Simulation summary

Si vacancy near the Al₂O₃/4H-SiC(0001) interface, interface 1 between Al₂O₃ and the Si face, (0001), of 4H-SiC, site 0.8 Å into the 4H-SiC, bonded to 3 C and 1 O by HSE06 (remark: one site in one model; the defect moves or rebonds away from this site; a broken-symmetry spin state; this method missed its lab check) => effective electron correlation energy, U_eff, of the defect in charge state +1 0.38 eV
N replacing O near the interface between an Al₂O₃ overlayer and Al₀.₂₅Ga₀.₇₅N(0001), Al₀.₂₅Ga₀.₇₅N(0001̄)/a-Al₂O₃, N face, interface 2, 1.1 Å into a-Al₂O₃, site coordinated by 3 Al by HISS (remark: one site in one model; the same calculation in HSE06 missed its lab check) => effective electron correlation energy, U_eff, of the defect in charge state 0 1.39 eV
nitrogen on the oxygen site near the interface of a-Al₂O₃ on a-InGa₃Zn₂O₈, 6.3 Å from interface 1 in a-InGa₃Zn₂O₈, coordinated by 1 Ga, 2 In and 1 Zn by TASK (remark: one site in one model; not converged with the cell's size; the same calculation in HSE06 missed its lab check) => effective electron correlation energy, U_eff, of the defect in charge state 0 0.27 eV
a Ga vacancy near the interface of Si3N4 on the polar faces of Al0.25Ga0.75N, 3.9 Å into the Al0.25Ga0.75N from interface 2, the N face, (000-1), of Al0.25Ga0.75N against Si3N4, at a site bonded to 4 N by r2SCAN (remark: one site in one model; the defect moves or rebonds away from this site; the same calculation in HSE06 missed its lab check) => effective electron correlation energy, U_eff, of the defect in charge state +2 -0.88 eV, effective electron correlation energy, U_eff, of the defect in charge state +1 0.89 eV
vacant N site close to the coherent, pseudomorphic Al₀.₅Ga₀.₅N/GaN(0001) interface, 6.1 Å deep in GaN from interface 2, the N-polar (0001̄) face of GaN in contact with Al₀.₅Ga₀.₅N, 4-fold Ga coordinated by HISS (remark: one site in one model; the same calculation in HSE06 missed its lab check) => effective electron correlation energy, U_eff, of the defect in charge state +2 -0.07 eV, effective electron correlation energy, U_eff, of the defect in charge state +1 2.75 eV, effective electron correlation energy, U_eff, of the defect in charge state 0 0.05 eV
oxygen interstitial in low-density a-InGaZnO₄ with a density of 5.53 g cm⁻³, at a site where it rests at charge 0 as a peroxide ion, with O bonded to Zn at 2.00 Å, In at 2.16 Å, and O bonded to Zn at 2.06 Å, Zn at 2.11 Å, In at 2.28 Å by HISS (remark: a learned potential made the glass; not checked against measurements, and a related check on crystals missed; a single hole may be bound too weakly; one site in one model; includes a lasting rearrangement of the glass) => effective correlation energy U_eff -0.98 eV
single N-for-O substitution in an amorphous oxide with cation composition In:Ga:Zn = 4:1:1, site-averaged value by DD-PBE0 (remark: a learned potential made the glass; not checked against measurements, and a related check on crystals missed; a single hole may be bound too weakly) => effective correlation energy U_eff 0.08 eV
an O vacancy near the interface of orthorhombic HfO2(100) on amorphous Al2O3, 5.1 Å into the amorphous Al2O3 from interface 2, at a site bonded to 3 Al by r2SCAN (remark: one site in one model; a lower structure may be missing; the same calculation in HSE06 missed its lab check) => effective electron correlation energy, U_eff, of the defect in charge state +1 0.08 eV
near-interface O interstitial at Al₂SiO₅ on GaN(0001), 0.4 Å into the amorphous Al2SiO5 from interface 2, the N face, (000-1), of GaN against Al2SiO5, bonded to 1 H + 1 N at charge 0, bonded to 2 Al at charge -2 by TASK (remark: one site in one model; includes a wider rearrangement of the stack; the defect moves or rebonds away from this site; the same calculation in HSE06 missed its lab check) => effective electron correlation energy, U_eff, of the defect in charge state -1 0.02 eV
N_O defect near the interface of SiO₂ with the polar faces of Al₀.₂₅Ga₀.₇₅N, Al₀.₂₅Ga₀.₇₅N(0001̄)/a-SiO₂, N face, interface 2, 5.5 Å into a-SiO₂, site coordinated by 2 Si by HSE06 (remark: one site in one model; not converged with the cell's size; an unsure charge correction; this method missed its lab check) => effective electron correlation energy, U_eff, of the defect in charge state +2 0.99 eV
a Ge vacancy near the interface of Al2O3 on Ge(001), 3.3 Å into the Ge from interface 1, the upper (001) face of Ge against Al2O3, at a site bonded to 4 Ge by HISS (remark: one site in one model; not converged with the cell's size; the same calculation in HSE06 missed its lab check) => effective electron correlation energy, U_eff, of the defect in charge state -3 0.34 eV
O vacancy near the amorphous Al₂O₃/β-Ga₂O₃(2̄01) interface, site 3.3 Å inside β-Ga₂O₃, measured from interface 1, coordinated by 3 Ga by HSE06 (remark: one site in one model; this method missed its lab check) => effective electron correlation energy, U_eff, of the defect in charge state +1 -0.39 eV
Si on C's site near the interface of nitrided SiO2 on 4H-SiC(11-20), 2.1 Å into the 4H-SiC from interface 2, at a site bonded to 4 Si by TASK (remark: one site in one model; the same calculation in HSE06 missed its lab check) => effective electron correlation energy, U_eff, of the defect in charge state +1 0.68 eV
V_Ge near the interface of HfO₂ over SiO₂ on Si₀.₇₅Ge₀.₂₅(001) biaxially strained to Si, 7.3 Å into the Si₀.₇₅Ge₀.₂₅ from interface 4, the lower (001) face of Si₀.₇₅Ge₀.₂₅ against SiO₂, site bonded to 1 Ge + 3 Si by r2SCAN (remark: one site in one model; the defect moves or rebonds away from this site; not converged with the cell's size; the same calculation in HSE06 missed its lab check) => effective electron correlation energy, U_eff, of the defect in charge state -1 0.25 eV
Ga on As's site near the interface of HfO2 on GaAs(110), 7.3 Å into the GaAs from interface 1, the upper (110) face of GaAs against HfO2, at a site bonded to 4 Ga by r2SCAN (remark: one site in one model; the same calculation in HSE06 missed its lab check) => effective electron correlation energy, U_eff, of the defect in charge state +1 0.53 eV, effective electron correlation energy, U_eff, of the defect in charge state 0 0.30 eV, effective electron correlation energy, U_eff, of the defect in charge state -1 0.30 eV
an N vacancy near the interface of SiO2 on Si3N4, 1.1 Å into the amorphous SiO2 from interface 1, at a site bonded to 3 Si by HISS (remark: one site in one model; the defect moves or rebonds away from this site; its rebonding leaves an atom further out short of a bond; not converged with the cell's size; the same calculation in HSE06 missed its lab check) => effective electron correlation energy, U_eff, of the defect in charge state 0 1.15 eV
an O vacancy near the interface of amorphous Al2O3 on ZnO(11-20), 2.1 Å into the amorphous Al2O3 from interface 1, at a site bonded to 3 Al by TASK (remark: one site in one model; not converged with the cell's size; a charge may be bound only by the small cell; a lower structure may be missing; the same calculation in HSE06 missed its lab check) => effective electron correlation energy, U_eff, of the defect in charge state +1 -1.49 eV
N replacing Si near the interface of SiO₂ on Si(001), 2.9 Å on the Si side of interface 2, site bonded to 4 Si atoms by TASK (remark: one site in one model; the same calculation in HSE06 missed its lab check) => effective electron correlation energy, U_eff, of the defect in charge state 0 0.82 eV
oxygen vacancy near the a-ZrO₂/a-Al₂O₃ interface, 0.0 Å deep in the a-Al₂O₃ layer measured from interface 1, bonded to 2 Al and 1 Zr by HSE06 (remark: one site in one model; not converged with the cell's size; an unsure charge correction; a lower structure may be missing; this method missed its lab check) => effective electron correlation energy, U_eff, of the defect in charge state +1 0.28 eV
near-interface hydrogen interstitial in a-SiO₂/ML-MoS₂, 0.4 Å into monolayer MoS₂ from interface 1, bonded to 1 O in charge state +1 and to 1 H in charge state -1 by HSE06+D3(BJ) (remark: one site in one model; includes a wider rearrangement of the stack; the defect moves or rebonds away from this site; its depth differs with its charge; this method missed its lab check) => effective electron correlation energy, U_eff, of the defect in charge state 0 -0.32 eV
extra O atom at an interstitial site near the amorphous Al₂O₃/amorphous In₃GaZn₂O₈ interface, in a-In₃GaZn₂O₈ 2.4 Å from interface 1, nearest neighbours 2 Ga + 1 O when q = +2, 2 Ga + 1 Zn when q = -2 by r2SCAN (remark: one site in one model; the defect moves or rebonds away from this site; not converged with the cell's size; the same calculation in HSE06 missed its lab check) => effective electron correlation energy, U_eff, of the defect in charge state +1 0.61 eV
an O vacancy near the interface of Al2O3 on As-terminated In0.5Ga0.5As(001), 5.2 Å into the amorphous Al2O3 from interface 1, the upper As-terminated (001) face of In0.5Ga0.5As against Al2O3, at a site bonded to 3 Al by HSE06 (remark: one site in one model; not converged with the cell's size; a lower structure may be missing; this method missed its lab check) => effective electron correlation energy, U_eff, of the defect in charge state +1 -0.22 eV
N_O defect near the interface of SiO₂ with the polar faces of GaN, GaN(0001̄)/a-SiO₂, N face, interface 2, 2.6 Å into a-SiO₂, site coordinated by 2 Si by HSE06 (remark: one site in one model; this method missed its lab check) => effective electron correlation energy, U_eff, of the defect in charge state 0 0.87 eV
O_i in a-Ga-Zn-O (Ga:Zn = 1:2), at a site where it rests at charge 0 as a peroxide ion, with O bonded to Zn at 1.97 Å, Ga at 2.21 Å, Zn at 2.24 Å, and O bonded to Zn at 1.93 Å, Zn at 2.00 Å by HSE06 (relaxed in HSE06) (remark: a learned potential made the glass; not checked against measurements, and a related check on crystals missed; one site in one model; includes a lasting rearrangement of the glass; a lower form of another sort isn't counted) => effective correlation energy U_eff -1.44 eV
Se on Si's site near the interface of pseudomorphic Si0.75Ge0.25 on Si(001), 2.0 Å on the Si side of interface 1, site bonded to 4 Si atoms by r2SCAN (remark: one site in one model; the same calculation in HSE06 missed its lab check) => effective electron correlation energy, U_eff, of the defect in charge state +1 0.35 eV
extra O atom at an interstitial site near the amorphous Al₂O₃/amorphous InGaZnO₄ interface, on the a-Al₂O₃ side, 0.9 Å from interface 2, bonds: 2 O at charge +2, 3 Al at charge -2 by TASK (remark: one site in one model; not converged with the cell's size; its depth differs with its charge; the same calculation in HSE06 missed its lab check) => effective electron correlation energy, U_eff, of the defect in charge state +1 1.44 eV, effective electron correlation energy, U_eff, of the defect in charge state 0 0.69 eV
O interstitial in amorphous In-Ga-Zn-O (In:Ga:Zn = 1:2:1), where the defect of charge 0 is a peroxide species, first O coordinated to Ga at 1.87 Å and Zn at 2.22 Å, second to Zn at 1.96 Å and In at 2.15 Å by HSE06 (relaxed in HSE06) (remark: a learned potential made the glass; not checked against measurements, and a related check on crystals missed; one site in one model; includes a lasting rearrangement of the glass) => effective correlation energy U_eff -0.69 eV
arsenic on the indium site near the HfO₂/InAs(001) interface (In-terminated InAs), InAs side of interface 2 between the lower cation-terminated InAs(001) surface and HfO₂, depth 0.9 Å, site bonded to 2 As and 2 O by HISS (remark: one site in one model; the same calculation in HSE06 missed its lab check) => effective electron correlation energy, U_eff, of the defect in charge state +1 -0.20 eV
N dangling bond (backed by two Si) near the interface of Si3N4 on GaN(1-100), within non-crystalline Si₃N₄, 1.5 Å from interface no. 1 by TASK (remark: one site in one model; the same calculation in HSE06 missed its lab check) => effective electron correlation energy, U_eff, of the defect in charge state 0 0.94 eV
extra O atom at an interstitial site near the amorphous HfO₂/amorphous InGaZn₄O₇ interface, charge-dependent bonding (+2: 3 Hf + 1 O, -2: 4 Hf), 2.4 Å within a-HfO₂ from interface 1 by r2SCAN (remark: one site in one model; includes a wider rearrangement of the stack; the defect moves or rebonds away from this site; not converged with the cell's size; the same calculation in HSE06 missed its lab check) => effective electron correlation energy, U_eff, of the defect in charge state -1 -1.29 eV
tin on the zinc site near the interface of a-Al₂O₃ on a-InGaZn₄O₇, 2.7 Å deep in the a-InGaZn₄O₇ layer measured from interface 2, bonded to 4 O by HISS (remark: one site in one model; not converged with the cell's size; the same calculation in HSE06 missed its lab check) => effective electron correlation energy, U_eff, of the defect in charge state +1 -1.78 eV
a Si vacancy near the interface of Si3N4 on Si(001), 3.8 Å into the Si from interface 1, at a site bonded to 4 Si by TASK (remark: one site in one model; the defect moves or rebonds away from this site; includes a wider rearrangement of the stack; the carrier is trapped on other atoms nearby; its rebonding leaves an atom further out short of a bond; not converged with the cell's size; the same calculation in HSE06 missed its lab check) => effective electron correlation energy, U_eff, of the defect in charge state 0 0.47 eV, effective electron correlation energy, U_eff, of the defect in charge state -1 0.21 eV